{"formula": "claudetite I (As2O3)", "xc": "evGW0 from r2SCAN", "minimum direct band gap (evGW0) [eV]": 6.48, "lab value": "band gap = 4.0 eV (monoclinic)"}